At the RPBE on rescaled PBEsol geometries level, the step along [0-11] (that of faces tilted towards (100)) on the (211) surface of W (Im-3m) (unreconstructed, one layer high, from the vicinal (833) surface with terraces 10.0 Å wide) (remark: the same calculation in r2SCAN+rVV10 missed its lab check; depends on the convention for the terraces' area, here their perpendicular projection) shows a ledge formation energy per edge repeat unit of 612 meV and a step formation energy β per unit length of 135.3 meV/Å.

According to LDA on rescaled PBEsol geometries, the close-packed B-type step (triangular microfacet) on the (111) surface of Ni (Fm-3m, #225) (vicinal model: unreconstructed (331), single-height steps, terrace width = 5.0 Å) (remark: the same calculation in r2SCAN+rVV10 missed its lab check) has a ledge formation energy per edge repeat unit of 454 meV and a step formation energy β per unit length of 187.5 meV/Å.

According to RPBE on rescaled PBEsol geometries, the [011] step on the (100) surface of Pt (Fm-3m, #225) (vicinal model: unreconstructed (11 -1 1), single-height steps, terrace width = 15.2 Å) (remark: the same calculation in r2SCAN+rVV10 missed its lab check; not converged with the slab's thickness or the k-mesh; the unreconstructed terrace may be unstable against steps) has a ledge formation energy per edge repeat unit of -14 meV and a step formation energy β per unit length of -4.8 meV/Å.